According to PBE0-D3(BJ)//ωB97X-D3(BJ), the gas-phase dissociative ionization e⁻ + tBu → Me2C=CH2⁺ + H + 2 e⁻ (parent molecule: tert-butyl radical) (remark: not checked against measurements) has a thermochemical threshold energy at 0 K of 10.48 eV.
According to r2SCAN-D4//ωB97X-D3(BJ), the gas-phase dissociative ionization e⁻ + Hf(CH2tBu)Cl3 → Hf(CH2tBu)Cl2 + Cl⁺ + 2 e⁻ (remark: not checked against measurements) has a thermochemical threshold energy at 0 K of 18.42 eV.
According to r2SCAN-D4//ωB97X-D3(BJ), the gas-phase dissociative electron attachment e⁻ + Rh(C5Me5)(CO) → Rh(CO)⁻ + C5Me5 (remark: not checked against measurements; a ground state's spin is unsure) has a thermochemical threshold energy at 0 K of 1.58 eV.
At the r2SCAN-D4//ωB97X-D3(BJ) level, the Al(SiH3) + Cl⁺ + 2e⁻ channel in the electron ionization of gas-phase Al(SiH3)Cl (remark: not checked against measurements) shows a thermochemical threshold energy at 0 K of 17.15 eV.
According to ωB97M-V//ωB97X-D3(BJ), dissociative electron ionisation of an isolated PCl2 molecule into PCl⁺, atomic chlorine and 2 outgoing electrons (remark: not checked against measurements) has a thermochemical threshold energy at 0 K of 12.43 eV.
At the CCSD(T)//ωB97X-D3(BJ) level, dissociative electron capture by gaseous PtOCl2 to give PtCl2 + O⁻ (remark: not checked against measurements; a ground state's spin is unsure) shows a thermochemical threshold energy at 0 K of 1.10 eV.
At the PBE0-D3(BJ)//ωB97X-D3(BJ) level, dissociative electron capture by gaseous SiH(SiH3)2 to give Si(SiH3)2 + H⁻ (remark: not checked against measurements) shows a thermochemical threshold energy at 0 K of 2.55 eV.
At the PBE0-D3(BJ)//ωB97X-D3(BJ) level, the PtCl + Cl⁺ + 2e⁻ channel in the electron ionization of gas-phase PtCl2 (remark: not checked against measurements) shows a thermochemical threshold energy at 0 K of 16.62 eV.